Calculated properties

phonons alone in PBEsol, at 300 K predicts that zirconium cobalt silicide (Zr3Co4Si4) [Immm, no. 71] has an electron MFP at 300 K of 4.4 nm.